Cu2HgSiS4 (I-42m), electrons as charge carriers; r²SCAN + spin-orbit coupling (remark: The undoped crystal's own electrons and holes change the coefficient by 10 μV/K or more up to 10¹⁸ per cm³ at 900 K, and the second set's often at heavier doping and lower temperature too. Those values hang on the gap, and on giving electrons and holes the same relaxation time. r2SCAN usually makes a gap too narrow. HSE06 gives these bands a gap of 1.56 eV); 300 K Seebeck coefficient when doped to 1e+18 carriers per cubic centimeter -285 uV/K; 300 K Seebeck coefficient when doped to 1e+19 carriers per cubic centimeter -118 uV/K; 300 K Seebeck coefficient when doped to 1e+20 carriers per cubic centimeter -42 uV/K
ZB InAs, valence-band holes; HSE06 + spin-orbit coupling; max. power factor/τ (T = 300 K) 7.2 ×10¹⁰ W/(m K² s); max. power factor/τ (T = 600 K) 27 ×10¹⁰ W/(m K² s); max. power factor/τ (T = 900 K) 54 ×10¹⁰ W/(m K² s)